Simulation summary

[r2SCAN meta-GGA] Sn2HfSiO8 in C2/m: average distance from the Hf site to its 6 nearest neighbors = 2.076 Å
[r2SCAN+D3(BJ)] HfSn2Se6 in C2/m: average distance from the Hf site to its 6 nearest neighbors = 2.687 Å